Pt2RhIn (space group I4/mmm, No. 139) by r2SCAN -> energy width ΔE of the hyperbolic window 0.00 eV, average interband ε₂ between 800 and 2500 nm 35
Ba2RhPdIn4 (space group Amm2) by r2SCAN -> ωp 3.71 eV, root mean square (RMS) electron velocity on the Fermi surface 5.57 ×10⁵ m/s, ρ0λ product 21.0 ×10⁻¹⁶ Ω m², minimum plasma frequency 3.63 eV, largest principal plasma frequency 3.84 eV, ρλ product along the best axis 19.4 ×10⁻¹⁶ Ω m²
Au8AlSn2 (space group C2/m, No. 12) by r2SCAN -> ε1 at 633 nm -18, imaginary permittivity ε″ at 633 nm 19
MgPdIr2O6 (space group Cmmm) by r2SCAN -> spontaneous magnetization 0.18 T, spin polarization at the Fermi level -69 %